Task: estimate the HSEsol result for the point defect Ga(B) in ZrFe3B2 in P6/mmm (site fraction 1/12).
Answer: N(E) within ~0.4 eV of EF 0.441 states/eV per atom, spin polarization near EF 8.01 %, total spin magnetic moment of the cell 40.53 μB and maximum site-projected spin moment 2.647 μB

Q: What does MS-PBEl give for the neutral point defect Mg(Sb) in Mg2Pd3Sb in P-3m1 (36-atom supercell)?
A: The N(E) within ~0.4 eV of EF is 0.357 states/eV per atom.